- Si2N2O in Cmc21, no. 36, N_{O}–B_{Si} complex, charge 0, spin 1, about C1 symmetry, nucleus: Si with 4 N at 1.70 to 1.80 Å, 1.8 Å from the atom with the most spin: PBEsol on HSE06 geometries (remark: the isotropic part lacks core polarization) ²⁹Si isotropic hyperfine coupling constant 18.2 MHz, A_dip(²⁹Si) (A∥ = A_iso + 2A_dip) -0.46 MHz
- RhF on Zn/Rh(111) at an Zn precoverage of 11.9 atoms/nm², in-plane cell area 1.01 nm²: r2SCAN+rVV10//rev-vdW-DF2 (remark: the same calculation in rev-vdW-DF2 missed its lab check on clean surfaces; the slab's lower magnetic state isn't used) formation energy E_f with respect to solid rhodium and gaseous HF and H2 -0.70 eV, weakening of adsorption relative to the clean surface (positive if weaker) -1.72 eV
- corundum (Al2O3), Fe_{i}, neutral defect with 2 unpaired electrons: hybrid DFT (HSE06) minimum principal value of the onsite force-constant tensor Φii of the iron atom 10.3 eV/Å², on-site force constant of Fe along the intermediate principal axis 10.3 eV/Å², Fe self-force constant along the stiffest principal axis 25.3 eV/Å²
- Al(CH3CH(CH2)CH3)(Cp)* → Al(Cp)* + CH3CH(CH2)CH3* at the Al-terminated Ni2Al3(10-11) surface: harmonic transition-state theory on rev-vdW-DF2 (remark: this method missed its lab check on barriers) lg(k_fwd/s⁻¹) at 200 °C 7.7, lg(k_fwd/s⁻¹) at 300 °C 8.7, lg(k_fwd/s⁻¹) at 400 °C 9.4, common logarithm of the rate constant of the back reaction in s⁻¹ per site, at 300 °C and unit coverages 4.0
- amorphous InGaZnO4 with a surface OH density of 6.9 nm⁻², Hf atom (in C12H33HfN4; bonded to 4 N, and to 2 O of the surface) of reacted Hf(NEtMe)4 (turned into C12H33HfN4 (with H from the slab, on Ga and O)), coverage 0.43 × 10¹⁴ cm⁻²: PBEsol ΔSCF on r2SCAN+rVV10 geometries (remark: its lab check passed, but had no case like this; one small patch, and a learned potential made the glass; the surface is metastable, as it has a lower form; its calibration, in a metal, may not carry over; other products may be lower; less sure for a transition metal in a compound) binding energy Eb of the hafnium 4f7/2 level with respect to the vacuum level of the surface without adsorbates (calibrated to one measured line) 19.95 eV
- α-cristobalite SiO2(101) surface with 4.9 single silanol groups per nm², band of the umbrella of CH3 bonded to N (mixed with the antisymmetric deformation of CH3 bonded to N; 6 modes per cell) at the reacting site after the step La-O-H* + Hf(NMe2)4 → La-O-Hf(NMe2)3* + HNMe2 (earlier: LaCp3 binds at O-H and loses Cp as CpH, then H2O replaces the grafted group's Cp with OH, releasing CpH (twice)), in-plane cell area of 1.6 nm²: rev-vdW-DF2 (remark: such values missed their lab check in r2SCAN+rVV10; other bonds also changed, which the equation doesn't show; the product may have lower forms) ω_harm (intensity-weighted mean) 1410 cm-1
- amorphous In-Ga oxide (In:Ga = 1:5), O atom (neighbours Ga at 1.87 Å (which has 5 O), Ga at 1.97 Å (4 O), In at 2.03 Å (6 O); 3.56 Å from the defect) at an O vacancy (charge 0; the missing O was bonded to 4 Ga; nearest metals Ga at 1.9 Å, Ga at 1.9 Å, Ga at 2.4 Å, Ga at 2.8 Å and Ga at 3.1 Å): r2SCAN with half a core hole (remark: such values missed their lab check; a learned potential made the glass; includes a lasting rearrangement of the glass) change in oxygen K-edge X-ray absorption onset energy from that of the same atom without the defect -1.27 eV, O K-edge absorption centroid shift relative to the same atom without the defect 0.06 eV
- hydroxylated (0001) surface of hexagonal La2O3 with 10.0 OH groups per nm², O atom (in C3H8AlO2; bonded to H and Al; accepting an H bond from O) of the adsorbed product of the step O-AlMe(OiPr)* + H2O → O-Al(OH)(OiPr)* + CH4 (earlier: AlMe2(OiPr) monomer binds at O-H and loses Me as CH4), coverage 0.83 × 10¹⁴ cm⁻²: r2SCAN+rVV10 (remark: one of several forms of this termination; the surface is metastable, as it has a lower form; the product may have lower forms) O-H bond distance 0.96 angstrom, O-Al bond distance 1.74 angstrom, H-bond distance as acceptor, measured to the H on the donor O 2.00 angstrom, Δz above the uppermost heavy atom of the adsorbate-free surface 1.9 angstrom